We ran DFT-HSE06 on manganese at the hafnium position in hafnon (HfO$_{4}$Si) (charge +1, spin 2, about Cs symmetry, nucleus: O with 1 Si at 1.66 Å and 1 Hf at 2.16 Å, 2.92 Å from the atom with the most spin) (remark: the ground state is unsure) and found that its isotropic ¹⁷O hyperfine constant A$_{iso}$ is -12.5 MHz, its anisotropic part b of the ¹⁷O hyperfine interaction (A∥ = a$_{iso}$ + 2b) is -28.8 MHz, its e²qQ/h for ¹⁷O is -12.6 MHz, its EFG asymmetry (V$_{xx}$ − V$_{yy}$)/V$_{zz}$ is 0.68, its Voronoi spin population of the atom is 0.734 electrons and its spin-up minus spin-down s occupation in the atom's PAW sphere is 0.012 electrons.
We ran r²SCAN+rVV10 on the band of the bend of CH bonded to two C, Ir and Pt (mixed with the bend of CH bonded to two C and Pt; twist of CH2 bonded to C and Ir; the 2nd highest in wavenumber of 5 such; one mode per cell) at the reacting site after the step Pt(MeCp)Me3 → C9H15Pt* + H* (Pt(MeCp)Me3 dissociates at a C-H bond of the ring's methyl) on clean (111) surface of iridium (cell area 1.0 nm²) (remark: not checked against measurements; the product may have lower forms) and found that its per-cell infrared absorption intensity for light polarized normal to the surface is 0.0 km/mol.
When vanadium (V, which isn't a vacancy) on Si's site in β-Si3N4 in P63/m (charge -2, spin 3/2, about Cs symmetry, nucleus: V with 4 N at 1.98 to 2.00 Å, part of the defect and with the most spin) is calculated with PBEsol on HSE06 geometries (remark: transition-metal guests' couplings missed their lab check; the orbital term is left out, and may be large), the A$_{iso}$(⁵¹V) is -76.0 MHz and the b(⁵¹V) (A$_{∥}$ = a + 2b) is -18.8 MHz.
When the decomposition of chemisorbed or physisorbed CH$_{3}$C(CH$_{3}$)CH$_{3}$ to surface-bound CH$_{3}$C(CH$_{2}$)CH$_{3}$ and H on Hf/N-terminated HfN(100) is calculated with rev-vdW-DF2 (remark: not checked against measurements), the reaction energy relative to isolated adsorbed species, without coadsorbate interactions is 0.32 eV.